Calculated properties

ScSiSe3 (space group #148) was studied in r2SCAN and r2SCAN+rVV10, where its static dielectric constant equals 11.7.
Ti(PO4)F (space group C2/c) was studied in r2SCAN, where its static dielectric constant equals 16.4.
Zn2GaO2N (space group #36) was studied in r2SCAN, where its static dielectric constant equals 9.7.
CsGa3 (space group #119) was studied in r2SCAN, where its static dielectric constant equals 31.3.
MgP2 (space group #96) was studied in r2SCAN, where its static dielectric constant equals 8.6.
CaSmCuO3Cl (space group #129) was studied in r2SCAN and HSE06, where its static dielectric constant equals 14.1.
Within r2SCAN, Rb2ThF6 (space group #189) is found to have a static dielectric constant of 7.8.
Within r2SCAN, Bi4O3(BO3)2 (space group #14) is found to have a static dielectric constant of 47.7.
CsCeS2 (space group #166) was studied in r2SCAN+rVV10 and HSE06, where its static dielectric constant equals 11.2.
MnHfTiO6 (space group P42nm) was studied in r2SCAN+U and HSE06, where its static dielectric constant equals 38.4.
Within r2SCAN and r2SCAN+rVV10, defect chalcopyrite ZnIn2Se4 is found to have a static dielectric constant of 10.2.
Within r2SCAN, SrSi2O5 (space group Cmce) is found to have a static dielectric constant of 12.4.